Q: What does DFT-PBEsol give for rhombohedral Cd3Zn2Se2Te3 in R3m?
A: The effective mass of electrons is 0.06 m_0.

Q: What does MS1 give for a free-standing 2D crystal of monoclinic WMoSSe3 in P2/m (2 layers) (remark: doubtful)?
A: The effective mass of electrons is 0.52 m_0.

Task: estimate the DFT-PBEsol result for BaAl2O4 in P21/m (remark: doubtful).
Answer: effective mass of electrons 1.34 m_0

Task: estimate the r2SCAN+rVV10 result for a sheet of Mo2STe3 in Pmn21 (1 layer).
Answer: effective mass of electrons 0.61 m_0

Task: estimate the LDA+U+SOC result for KRbU2O6 in Fm-3m (remark: doubtful).
Answer: effective mass of electrons 1.46 m_0

Task: estimate the DFT-PBEsol result for SrSn2Te3 in P-3m1.
Answer: effective mass of electrons 0.16 m_0

Task: estimate the PBEsol+D3 result for monoclinic Na2Sb2SeS3 in Pm.
Answer: effective mass of electrons 0.25 m_0

Q: What does DFT-PBEsol give for orthorhombic CuGa2PSeS in C2221?
A: The effective mass of electrons is 0.08 m_0.